With transition-state theory on HSE06-D3(BJ)//r²SCAN+rVV10, we obtain for the reaction BH3(g) → BH2* + H* (dissociative adsorption; BH2 goes to the Si atom and H to the P atom) at the two atoms of one dimer (bare Si and bare P) on 2×1-reconstructed clean Si(001) (cell cross-section 2.36 nm² parallel to the surface) (remark: r2SCAN+rVV10 missed its lab check on barriers; a lower path may exist; its electronic state is in doubt) a log10 of the rate constant of crossing the barrier in s⁻¹ (from the adsorbed state, 400 °C) of 6.0, a log10 of the rate constant of crossing the barrier in s⁻¹ (from the adsorbed state, 600 °C) of 7.8, a log10 of the rate constant of crossing the barrier in s⁻¹ (from the adsorbed state, 800 °C) of 9.0 and a log10 of the rate constant of crossing the barrier in s⁻¹ (from the adsorbed state, 1000 °C) of 9.8.
With transition-state theory on ωB97M-V//r²SCAN+rVV10, we obtain for the reaction O-AlCl2* + H2O → O-AlCl(OH)* + HCl (co-reactant's ligand exchange; following O-H* + AlCl3 → O-AlCl2* + HCl; the grafted Al is bonded to one O and one OH of the surface) on amorphous InGaZnO4 with 6.9 OH per nm² (1.16 nm² cell) (remark: r2SCAN+rVV10 missed its lab check on barriers; a higher saddle may lie on the way; one patch of a glass that a learned potential made; the barrier may be largely the molecule's release from another site; the products lie above the transition state) a log10 of the rate constant of crossing the barrier in s⁻¹ (from the adsorbed state, 400 °C) of 5.7.
Calculations on the reaction O-H* + HfCp(NMe2)3 → O-Hf(NMe2)3* + CpH (first ligand exchange) on hydroxylated monoclinic HfO2(-111), with 2.3 terminal OH and 2.3 bridging OH per nm² (1.31 nm² cell) with transition-state theory on HSE06-D3(BJ)//r²SCAN+rVV10 (remark: r2SCAN+rVV10 missed its lab check on barriers; a higher saddle may lie on the way; a lower path may exist) yield a log10 of the rate constant of crossing the barrier in s⁻¹ (from the adsorbed state, 100 °C) of 3.3, a log10 of the rate constant of crossing the barrier in s⁻¹ (from the adsorbed state, 200 °C) of 5.3, a log10 of the rate constant of crossing the barrier in s⁻¹ (from the adsorbed state, 300 °C) of 6.6 and a log10 of the rate constant of crossing the barrier in s⁻¹ (from the adsorbed state, 400 °C) of 7.5.
Calculations on the reaction O-Zr(NMe2)3* + NH3 → O-Zr(NH2)(NMe2)2* + HNMe2 (co-reactant's ligand exchange; following O-H* + Zr(NMe2)4 → O-Zr(NMe2)3* + HNMe2; the grafted Zr is bonded to one O and one OH of the surface) on hydroxylated (101) surface of α-cristobalite SiO2, 4.9 OH nm⁻², all single silanols (cell cross-section 1.63 nm² parallel to the surface) with transition-state theory on ωB97M-V//r²SCAN+rVV10 (remark: r2SCAN+rVV10 missed its lab check on barriers; a barrierless path may exist; a lower path may exist) yield a log10 of the rate constant of crossing the barrier in s⁻¹ (from the adsorbed state, 300 °C) of 2.6 and a log10 of the rate constant of crossing the barrier in s⁻¹ (from the adsorbed state, 400 °C) of 4.0.
Calculations on the reaction SiH3Cl(g) → SiH3* + Cl* (dissociative adsorption) at the two atoms of one dimer (bare Si and bare Si) on otherwise H-passivated Si(001)-2×1 surface (cell cross-section 2.36 nm² parallel to the surface) with transition-state theory on HSE06-D3(BJ)//r²SCAN+rVV10 (remark: r2SCAN+rVV10 missed its lab check on barriers) yield a log10 of the rate constant of crossing the barrier in s⁻¹ (from the adsorbed state, 800 °C) of 11.6 and a log10 of the rate constant of crossing the barrier in s⁻¹ (from the adsorbed state, 1000 °C) of 11.7.
Calculations on the reaction AlCl3(g) → AlCl2* + Cl* (dissociative adsorption; AlCl2 goes to the N atom and Cl to the Al atom) at two bonded surface atoms (bare Al and bare N) on AlN(10-10) clean surface (cell cross-section 1.23 nm² parallel to the surface) with transition-state theory on rev-vdW-DF2//r²SCAN+rVV10 (remark: r2SCAN+rVV10 missed its lab check on barriers) yield a log10 of the rate constant of crossing the barrier in s⁻¹ (from the adsorbed state, 1100 °C) of 11.6, a log10 of the rate constant of crossing the barrier in s⁻¹ (from the adsorbed state, 1350 °C) of 11.8 and a log10 of the rate constant of crossing the barrier in s⁻¹ (from the adsorbed state, 1600 °C) of 11.9.
With transition-state theory on RPBE//r²SCAN+rVV10, we obtain for the etch step *Re + *Cl → ReCl(g) (the Re is an adatom, and takes Cl from the terrace) on Re(0001) at a terrace loading of 1.0 Cl/nm² (simulation cell with a 1.05 nm² cross-section parallel to the surface) (remark: not checked against measurements; the products lie above the transition state) a log10 of the rate constant of crossing the barrier in s⁻¹ (25 °C) of 3.6, a log10 of the rate constant of crossing the barrier in s⁻¹ (250 °C) of 7.7 and a log10 of the rate constant of crossing the barrier in s⁻¹ (600 °C) of 9.9.
Calculations on the reaction SiH2Cl2(g) → SiH2Cl* + Cl* (dissociative adsorption) at the two atoms of one dimer (bare Si and bare Si) on otherwise H-covered Si(001)-2×1, with one C atom just under the site (2.36 nm² cell) with transition-state theory on r²SCAN+rVV10 (remark: this method missed its lab check on barriers) yield a log10 of the rate constant of crossing the barrier in s⁻¹ (from the adsorbed state, 800 °C) of 11.7 and a log10 of the rate constant of crossing the barrier in s⁻¹ (from the adsorbed state, 1000 °C) of 11.7.
With transition-state theory on r²SCAN+rVV10, we obtain for the reaction SiH3CH3(g) → SiH2CH3* + H* (dissociative adsorption) at the two atoms of one dimer (bare Si and bare Si) on clean Si0.75Ge0.25(001)-2×1 (2.41 nm² cell) (remark: this method missed its lab check on barriers; one random arrangement of the alloy) a log10 of the rate constant of crossing the barrier in s⁻¹ (from the adsorbed state, 800 °C) of 10.5 and a log10 of the rate constant of crossing the barrier in s⁻¹ (from the adsorbed state, 1000 °C) of 10.8.
Calculations on the reaction PH2C(CH3)3(g) → PHC(CH3)3* + H* (dissociative adsorption; PHC(CH3)3 goes to the In atom and H to the P atom) at two top atoms that surface each other across a trough (bare In and bare P) on clean InP(110) (1.47 nm² cell) with transition-state theory on rev-vdW-DF2//r²SCAN+rVV10 (remark: r2SCAN+rVV10 missed its lab check on barriers) yield a log10 of the rate constant of crossing the barrier in s⁻¹ (from the adsorbed state, 400 °C) of 8.8, a log10 of the rate constant of crossing the barrier in s⁻¹ (from the adsorbed state, 550 °C) of 9.5 and a log10 of the rate constant of crossing the barrier in s⁻¹ (from the adsorbed state, 700 °C) of 10.0.
With transition-state theory on RPBE//r²SCAN+rVV10, we obtain for the etch step *WO + *F → WOF(g) (the W is an adatom, and takes F from the terrace) on W(110) at a terrace loading of 0.9 F/nm² (simulation cell with a 1.13 nm² cross-section parallel to the surface) (remark: not checked against measurements; the products lie above the transition state) a log10 of the rate constant of crossing the barrier in s⁻¹ (25 °C) of -2.9, a log10 of the rate constant of crossing the barrier in s⁻¹ (250 °C) of 3.9 and a log10 of the rate constant of crossing the barrier in s⁻¹ (600 °C) of 7.5.
With transition-state theory on rev-vdW-DF2//r²SCAN+rVV10, we obtain for the reaction N-InMe2* + NH3 + NH3 → N-InMe(NH2)* + CH4 + NH3 (co-reactant's ligand exchange; following N-H* + InMe3 → N-InMe2* + CH4; the grafted In is bonded to one N and two NH2 of the surface) on β-Si3N4(0001) with 6.0 NH2 and 6.0 NH per nm² (1.50 nm² cell) (remark: r2SCAN+rVV10 missed its lab check on barriers) a log10 of the rate constant of crossing the barrier in s⁻¹ (from the adsorbed state, 100 °C) of -3.2, a log10 of the rate constant of crossing the barrier in s⁻¹ (from the adsorbed state, 200 °C) of 0.2, a log10 of the rate constant of crossing the barrier in s⁻¹ (from the adsorbed state, 300 °C) of 2.5 and a log10 of the rate constant of crossing the barrier in s⁻¹ (from the adsorbed state, 400 °C) of 4.1.
Calculations on the reaction As (adatom) + Ge (top layer) → As (top layer) + Ge (adatom) (an adatom's exchange into the top layer) on clean Si(001)-(2×1) with a top layer of Ge (cell cross-section 2.36 nm² parallel to the surface) with transition-state theory on RPBE//r²SCAN+rVV10 (remark: not checked against measurements) yield a log10 of the rate constant of crossing the barrier in s⁻¹ (400 °C) of 8.1, a log10 of the rate constant of crossing the barrier in s⁻¹ (600 °C) of 9.2, a log10 of the rate constant of crossing the barrier in s⁻¹ (800 °C) of 9.8 and a log10 of the rate constant of crossing the barrier in s⁻¹ (1000 °C) of 10.3.
Calculations on the reaction Pt(MeCp)Me3 → C9H15Pt* + H* (dissociative adsorption) on bare Ir(111) (1.02 nm² cell) with transition-state theory on r²SCAN+rVV10 (remark: this method missed its lab check on barriers) yield a log10 of the rate constant of crossing the barrier in s⁻¹ (from the adsorbed state, 100 °C) of 7.3, a log10 of the rate constant of crossing the barrier in s⁻¹ (from the adsorbed state, 200 °C) of 8.5, a log10 of the rate constant of crossing the barrier in s⁻¹ (from the adsorbed state, 300 °C) of 9.2 and a log10 of the rate constant of crossing the barrier in s⁻¹ (from the adsorbed state, 400 °C) of 9.8.
Calculations on the etch step *Ni + *F → NiF(g) (the Ni is an adatom, and takes F from the terrace) on (110) NiAl with 1.1 F nm⁻² on its terrace (simulation cell with a 0.92 nm² cross-section parallel to the surface) with transition-state theory on RPBE//r²SCAN+rVV10 (remark: not checked against measurements; another form of the site takes a further ligand with no barrier; the products lie above the transition state) yield a log10 of the rate constant of crossing the barrier in s⁻¹ (25 °C) of 10.1, a log10 of the rate constant of crossing the barrier in s⁻¹ (250 °C) of 11.1 and a log10 of the rate constant of crossing the barrier in s⁻¹ (600 °C) of 11.6.
Calculations on the etch step (*Ge)(*GeH)(*Si)SiF + HF(g) + H2O(g) → (*Ge)(*GeH)SiF2 + *SiH + H2O(g) (HF breaking the Si-Si back bond, with H2O as the proton's relay) on (2×1)-reconstructed Si0.5Ge0.5(100) surface with each dimer atom terminated by one hydrogen atom (reacting Si initially bonded to F (1.61 Å), Si (2.36 Å), Ge (2.40 Å) and Ge (2.46 Å), breaking the 2.36 Å bond, cell area 1.22 nm²) with transition-state theory on rev-vdW-DF2//r²SCAN+rVV10 (remark: r2SCAN+rVV10 missed its lab check on barriers; one random arrangement of the alloy) yield a log10 of the rate constant of crossing the barrier in s⁻¹ (from the adsorbed state, 25 °C) of -7.4, a log10 of the rate constant of crossing the barrier in s⁻¹ (from the adsorbed state, 250 °C) of 0.5 and a log10 of the rate constant of crossing the barrier in s⁻¹ (from the adsorbed state, 600 °C) of 4.6.
With transition-state theory on HSE06-D3(BJ)//r²SCAN+rVV10, we obtain for the reaction H* + H* → H2(g) (recombinative desorption) at the two atoms of one dimer (Si-H and Si-H) on H-covered Si(001)-2×1, with one Sn atom in the nearest like top site that isn't bonded to the site (2.36 nm² cell) (remark: r2SCAN+rVV10 missed its lab check on barriers) a log10 of the rate constant of crossing the barrier in s⁻¹ (400 °C) of -5.9, a log10 of the rate constant of crossing the barrier in s⁻¹ (600 °C) of -1.5, a log10 of the rate constant of crossing the barrier in s⁻¹ (800 °C) of 1.3 and a log10 of the rate constant of crossing the barrier in s⁻¹ (1000 °C) of 3.3.
With transition-state theory on r²SCAN+rVV10, we obtain for the etch step (*NH)(*O)SiF2 + HF(g) + HF(g) → (*O)SiF3···*NH2 + HF(g) (HF adding across the Si-N back bond, with a second HF as the proton's relay; once the site has reacted with 1 HF) on Si2N2O (amorphous, surface groups per nm²: 1.7 NH2, 3.4 OH, 3.4 NH) (at the Si initially coordinated to two F (1.58, 1.60 Å), one O (1.62 Å) and one N (1.68 Å), 1.18 nm² surface cell) (remark: this method missed its lab check on barriers; a higher saddle may lie on the way; its edge-sharing tetrahedra may be unusually reactive; one patch of a glass that a learned potential made; one site of one small amorphous model; the surface is metastable, as it has a lower form) a log10 of the rate constant of crossing the barrier in s⁻¹ (from the adsorbed state, 25 °C) of -4.6, a log10 of the rate constant of crossing the barrier in s⁻¹ (from the adsorbed state, 250 °C) of 2.3 and a log10 of the rate constant of crossing the barrier in s⁻¹ (from the adsorbed state, 600 °C) of 5.9.
With transition-state theory on rev-vdW-DF2//r²SCAN+rVV10, we obtain for the etch step *Cu + *Br → CuBr(g) (the Cu is an adatom, and takes Br from the terrace) on Cu(100) at a terrace loading of 1.0 Br/nm² (simulation cell with a 1.01 nm² cross-section parallel to the surface) (remark: not checked against measurements; the products lie above the transition state) a log10 of the rate constant of crossing the barrier in s⁻¹ (25 °C) of 9.7, a log10 of the rate constant of crossing the barrier in s⁻¹ (250 °C) of 10.8 and a log10 of the rate constant of crossing the barrier in s⁻¹ (600 °C) of 11.3.
With transition-state theory on HSE06-D3(BJ)//r²SCAN+rVV10 with a ωB97M-V cluster correction, we obtain for the etch step (*Ge)(*GeH)2GeH + H2O(g) + NH3(g) → (*Ge)(*GeH)2Ge(OH) + H2(g) + NH3(g) (H2O replacing H, with NH3 as the proton's relay) on H-Ge(110) surface with each top Ge atom singly terminated (computational cell spanning 1.36 nm² in the surface plane) (remark: r2SCAN+rVV10 missed its lab check on barriers) a log10 of the rate constant of crossing the barrier in s⁻¹ (from the adsorbed state, 25 °C) of -19.4, a log10 of the rate constant of crossing the barrier in s⁻¹ (from the adsorbed state, 250 °C) of -6.9 and a log10 of the rate constant of crossing the barrier in s⁻¹ (from the adsorbed state, 600 °C) of -0.3.
Calculations on the ligand transfer F* + Si(CH3)4 → CH3* + SiF(CH3)3, which hands CH3 to a top Hf atom (originally bonded to 6 F) on HfF4(100) slab (simulation cell with a 1.52 nm² cross-section parallel to the surface) with transition-state theory on HSE06-D3(BJ)//r²SCAN+rVV10 (remark: r2SCAN+rVV10 missed its lab check on barriers) yield a log10 of the rate constant of crossing the barrier in s⁻¹ (from the adsorbed state, 150 °C) of -5.7, a log10 of the rate constant of crossing the barrier in s⁻¹ (from the adsorbed state, 250 °C) of -2.4 and a log10 of the rate constant of crossing the barrier in s⁻¹ (from the adsorbed state, 350 °C) of -0.1.
With transition-state theory on RPBE//r²SCAN+rVV10, we obtain for the reaction OH* + MeSO3H → O3SMe* + H2O (surface group's replacement) on hydroxylated rutile SnO2(110) with 4.7 terminal OH and 4.7 bridging OH per nm² (cell cross-section 1.29 nm² parallel to the surface) (remark: not checked against measurements; sensitive to the slab's thickness) a log10 of the rate constant of crossing the barrier in s⁻¹ (from an intermediate, 300 °C) of 5.7.
With transition-state theory on r²SCAN+rVV10, we obtain for the reaction O-H* + Sn(tBu)(NMe2)3 → O-Sn(tBu)(NMe2)2* + HNMe2 (first ligand exchange) on hydroxylated β-Ga2O3 substrate, (010) face, OH site density 5.8 nm^-2 (terminal) and 5.8 nm^-2 (bridging) (cell cross-section 1.37 nm² parallel to the surface) (remark: this method missed its lab check on barriers; other bonds change too) a log10 of the rate constant of crossing the barrier in s⁻¹ (from the adsorbed state, 100 °C) of 11.5, a log10 of the rate constant of crossing the barrier in s⁻¹ (from the adsorbed state, 200 °C) of 11.7, a log10 of the rate constant of crossing the barrier in s⁻¹ (from the adsorbed state, 300 °C) of 11.8 and a log10 of the rate constant of crossing the barrier in s⁻¹ (from the adsorbed state, 400 °C) of 11.9.
With transition-state theory on rev-vdW-DF2//r²SCAN+rVV10, we obtain for the reaction SiH2Cl2(g) → SiHCl2* + H* (dissociative adsorption) at the two atoms of one dimer (bare Si and bare Si) on clean Si(001)-2×1, with one As atom just under the site (2.36 nm² cell) (remark: r2SCAN+rVV10 missed its lab check on barriers) a log10 of the rate constant of crossing the barrier in s⁻¹ (from the adsorbed state, 800 °C) of 10.7.